{"compound": "HfTa5Ti4Si6", "space_group": "Amm2", "method": "SevenNet-l3i5 (machine-learned potential)", "bulk modulus [GPa]": 179}
{"compound": "Hf2WPtSi4", "space_group": "Pm", "method": "PET-OMat-S (machine-learned potential)", "bulk modulus [GPa]": 159}
{"compound": "WSiGe", "space_group": "P3_212, #153", "method": "MACE-MPA-0 (machine-learned potential)", "bulk modulus [GPa]": 256}
{"compound": "Cd3HgS4", "space_group": "P-43m, #215", "system": "in the unit cell of Cd3HgSe4", "method": "Stillinger-Weber (force field)", "bulk modulus [GPa]": 45}